[HISS] Ni1 Y1 Zn3 (space group P21/m), (1 0 0) face, film thickness 12.1 Å: computed energy band gap = 0.00 eV
[HSE06] ScTiCu4Al2 (space group I41/amd), (110) surface, 10.7 Å film: computed energy band gap = 0.00 eV
[HSE06] Ga2 Ni2 Sr1 (space group Fddd), (0 1 0) face, film thickness 7.8 Å: computed energy band gap = 0.00 eV
[HSE06] Ga2 Ni3 Sc1 (space group P63/mmc), (10-10) face, film thickness 10.5 Å: computed energy band gap = 0.00 eV
[HSE06] C3 N1 Ti2 V2 (space group R-3m), (11-20) face, film thickness 7.4 Å: computed energy band gap = 0.00 eV
[B1WC] Al2 Se2 Te1 (space group I41md): computed energy band gap = 3.39 eV
[HSE06] Cu2 Hf1 Sc3 (space group P4mm), (1 1 0) face, film thickness 4.5 Å: computed energy band gap = 0.00 eV
[HSE06] In8SeS3 (space group Cm): computed energy band gap = 0.00 eV
[HSEsol] Hf1 La1 O6 Sb1 (space group P312), (11-20) face, film thickness 8.1 Å: computed energy band gap = 4.16 eV
[PBEsol] Sn2Cd6TeSSe6 (space group Amm2): computed energy band gap = 0.00 eV
[HSE12s] Cr1 I1 Se1 (space group P21/m): computed energy band gap = 1.42 eV
[HISS] ordered NaCl0.8Br0.2 (space group C2/m), (0 1 0) face, film thickness 4.0 Å: computed energy band gap = 6.04 eV